Simulation summary

Crystal, Symmetry, Case, Functional, Remark, Result
CuSnO2, P4mm, -3% uniaxial strain along [100], DFT-LDA, -, density of states N(E) averaged over approximately E_F ± 0.2 eV 0.345 states/eV per atom; Fermi velocity averaged over the Fermi surface 3.911 10⁵ m/s; σ_uniaxial (tensile > 0) -4.260 GPa
hexagonal TiTe2, P63/mmc, with the lattice vectors of MoTe2, r²SCAN+rVV10, -, density of states N(E) averaged over approximately E_F ± 0.2 eV 0.451 states/eV per atom
monoclinic FeNbTe4, P2/m, -, DFT-LDA, -, density of states N(E) averaged over approximately E_F ± 0.2 eV 0.634 states/eV per atom; degree of spin polarisation around E_F -24.80 %; largest local magnetic moment (spin contribution) 0.988 Bohr magnetons
rhombohedral MnCo3PbGa3, R3, -, GGA-PBEsol, doubtful, density of states N(E) averaged over approximately E_F ± 0.2 eV 0.399 states/eV per atom; degree of spin polarisation around E_F -18.42 %